α-quartz silicon dioxide, Mg–F complex (MgSi–FO), net spin 0 μB at charge +1 and 1 μB at charge 0; DD-r²SCAN (remark: it has rearranged away from the named sites; a lower electronic state was found; such values missed their lab check); relaxation energy (charge +1, from the geometry of charge 0): 3.78 eV; relaxation energy (charge 0, from the geometry of charge +1): 6.35 eV
β-Si3N4 in P63/m, C on Si's site, net spin 0 μB at charge -2 and 1 μB at charge -3; HSE06 (remark: one charge is never the lowest (negative U); from an extrapolated curve; such values missed their lab check); relaxation energy (charge -3, from the geometry of charge -2): 2.86 eV
alpha-aluminium oxide, N-for-O substitution (NO), net spin 1 μB at charge +4 and 0 μB at charge +3; r²SCAN (remark: it has rearranged away from the named sites; the same atoms are lower as another defect; an unsure charge correction; one charge would lose its carrier to a band; from an extrapolated curve; such values missed their lab check); relaxation energy (charge +4, from the geometry of charge +3): 1.34 eV; Huang Rhys factor (charge +4, from the geometry of charge +3): 21
HfSiO4 in I41/amd, La on Hf's site, net spin 1 μB at charge 0 and 0 μB at charge -1; HSE06 (remark: such values missed their lab check); relaxation energy (charge 0, from the geometry of charge -1): 0.63 eV; Huang Rhys factor (charge 0, from the geometry of charge -1): 16; effective phonon energy (charge 0, along the 0/-1 configuration coordinate): 26 meV; effective phonon energy (charge -1, along the 0/-1 configuration coordinate): 30 meV